Computed values

Calculations on a Si atom (bonded to 1 Cl at 2.06 Å and 3 Si at 2.32 to 2.41 Å; bonded to the added Cl; 0.8 Å into the Si from the interface) at a Si dangling bond (backed by three Si, a model of the Pb1 centre) with added Cl (charge 0; at the interface) in a stack of SiO$_{2}$/Si(001) with PBEsol ΔSCF on HSE06 geometries (remark: atoms' shifts narrowly missed their lab check; one small model of the interface; the frozen core made Si's shifts 12% too large in test molecules) yield a Si 2p XPS chemical shift from the mean binding energy inside the defect-free silicon of 0.80 eV, a Si 2p binding energy shift due to initial-state effects, relative to the line averaged over the silicon interior before the defect is introduced of 0.49 eV and a Si 2p final-state shift, referenced to the mean peak position in the interior of the pristine Si of 0.31 eV.
Calculations on a Si atom (bonded to 1 H at 1.47 Å and 3 O at 1.61 to 1.64 Å; bonded to the added H; 3.4 Å into the amorphous SiO2 from the interface) at an O vacancy with added H (charge +1; 2.8 Å into the amorphous SiO2 from the interface) in a stack of amorphous SiO2 on amorphous InGaZnO4 (model 2) with PBEsol ΔSCF on HSE06 geometries (remark: atoms' shifts narrowly missed their lab check; one small model of the interface; atoms move off their sites; the frozen core made Si's shifts 12% too large in test molecules) yield a Si 2p chemical shift relative to the same atom in the absence of the defect of 0.87 eV, an initial-state term of ΔE$_{B}$(Si 2p) relative to the same atom in the defect-free model of 0.90 eV and a final-state contribution to the Si 2p core-level shift relative to the same atom without the defect of -0.03 eV.
Calculations on a Si atom (bonded to 4 N at 1.62 to 2.03 Å; 0.0 Å from the defect's centre; 6.4 Å into the amorphous Si3N4 from the interface) at a Si dangling bond (backed by three N) (charge +1; 6.4 Å into the amorphous Si3N4 from the interface) in a stack of SiO$_{2}$/Si$_{3}$N$_{4}$ stack (structure 2) with r²SCAN ΔSCF on HSE06 geometries (remark: atoms' shifts narrowly missed their lab check; one small model of the interface; the frozen core made Si's shifts 12% too large in test molecules) yield a ΔBE(Si 2p) vs. the interior mean of defect-free amorphous Si$_{3}$N$_{4}$ of 0.96 eV.
Calculations on B on Ge's site next to interstitial O in zinc-blende SiGe in F-43m (an ordered alloy, charge -1, atom: Si with 1 B at 2.09 Å and 3 Ge at 2.39 to 2.44 Å, 2.1 Å from the defect) with HSE06 ΔSCF on r²SCAN geometries (remark: such values missed their lab check; one k-point can split like atoms by about 0.3 eV; the frozen core may make Si's shifts 10 to 20% too large) yield a Si 2p core-level shift (CLS) referenced to the ideal bulk crystal of -0.55 eV.
Calculations on B on Si's site next to Pt on Si's site in diamond cubic Si in Fd-3m (charge -1, atom: Si with 1 B at 2.01 Å and 3 Si at 2.35 to 2.38 Å, 2.0 Å from the defect) with PBEsol ΔSCF on r²SCAN geometries (remark: such values missed their lab check; one k-point can split like atoms by about 0.3 eV; the frozen core may make Si's shifts 10 to 20% too large) yield a Si 2p core-level shift (CLS) referenced to the ideal bulk crystal of -0.51 eV.
With PBEsol ΔSCF on r²SCAN geometries, we obtain for the Si$_{Y}$–O$_{i}$ pair in cubic yttrium(III) oxide (charge +1, on the Y site with 6 O at 2.25 to 2.33 Å, atom: Si with 4 O at 1.65 to 1.75 Å, part of the defect) (remark: such values missed their lab check; the frozen core may make Si's shifts 10 to 20% too large) a ΔE$_{B}$(Si 2p) relative to Si_Y (q = +1) of 0.47 eV.
With PBEsol ΔSCF on HSE06 geometries, we obtain for a Si atom (bonded to 3 O at 1.61 to 1.68 Å and 1 Si at 2.36 Å; 1.4 Å from the defect's centre; 1.3 Å into the amorphous SiO2 from the SiO2/HfO2 interface nearest the channel's upper face) at an O vacancy (charge 0; 1.6 Å into the amorphous SiO2 from the SiO2/HfO2 interface nearest the channel's upper face) in a stack of HfO$_{2}$/SiO$_{2}$/Si(110) (remark: atoms' shifts narrowly missed their lab check; one small model of the interface; the frozen core made Si's shifts 12% too large in test molecules) a Si 2p chemical shift relative to the same atom in the absence of the defect of -0.55 eV, an initial-state term of ΔE$_{B}$(Si 2p) relative to the same atom in the defect-free model of -0.10 eV and a final-state contribution to the Si 2p core-level shift relative to the same atom without the defect of -0.45 eV.
Calculations on a Si atom (bonded to 1 N at 1.76 Å and 3 Si at 2.30 to 2.35 Å; 1.1 Å into the Si from the interface) in a stack of Si2N2O on Si(001) with PBEsol ΔSCF on HSE06 geometries (remark: atoms' shifts narrowly missed their lab check; one small model of the interface; the frozen core made Si's shifts 12% too large in test molecules) yield a Si 2p BE shift (reference: mean Si⁰ peak position inside the Si layer) of 0.34 eV, a Si 2p binding-energy shift in the initial-state approximation, referenced to the mean line inside the silicon of 0.05 eV and a Si 2p final-state shift vs. the mean BE inside the Si layer of 0.29 eV.
Calculations on F on O's site in HfSiO4 in I41/amd (charge +1, atom: Si with 3 O at 1.59 Å and 1 F at 1.68 Å, 1.7 Å from the defect) with r²SCAN ΔSCF (remark: such values missed their lab check; the frozen core may make Si's shifts 10 to 20% too large) yield a Si 2p core-level shift (CLS) referenced to the ideal bulk crystal of 1.31 eV, an initial-state Si 2p binding-energy shift with respect to the pristine crystal of 1.18 eV and a screening contribution to the Si 2p binding-energy shift with respect to the pristine crystal of 0.13 eV.
Calculations on a Si atom (bonded to 1 H at 1.49 Å and 3 Si at 2.32 to 2.33 Å; bonded to the added H; 5.4 Å into the Si from the interface) at a Si vacancy with added 2 H (charge +1; spin moment 1 μB; 3.8 Å into the Si from the interface) in a stack of Si$_{3}$N$_{4}$/Si(001) with r²SCAN ΔSCF on HSE06 geometries (remark: atoms' shifts narrowly missed their lab check; one small model of the interface; the mean of any spin-split line; the frozen core made Si's shifts 12% too large in test molecules) yield a Si 2p chemical shift relative to the same atom in the absence of the defect of 0.10 eV.
Calculations on a Si atom (bonded to 4 O at 1.59 to 1.63 Å; 4.7 Å into the amorphous SiO2 from the interface at the Si face (0001) of 4H-SiC) in a stack of model 4 of SiO$_{2}$ on polar 4H-SiC surfaces with HSE06 ΔSCF (remark: atoms' shifts narrowly missed their lab check; one small model of the interface; the frozen core made Si's shifts 12% too large in test molecules; includes this model's interface dipole) yield a silicon 2p binding energy minus its average over the interior of the 4H-SiC of 2.59 eV.
Calculations on an As$_{O}$ center in alpha-quartz silicon dioxide (charge -1, atom: Si with 3 O at 1.64 to 1.66 Å and 1 As at 2.19 Å, 2.2 Å from the defect) with r²SCAN ΔSCF (remark: such values missed their lab check; the frozen core may make Si's shifts 10 to 20% too large) yield a Si 2p core-level shift (CLS) referenced to the ideal bulk crystal of -2.33 eV, an initial-state Si 2p binding-energy shift with respect to the pristine crystal of -1.59 eV and a screening contribution to the Si 2p binding-energy shift with respect to the pristine crystal of -0.74 eV.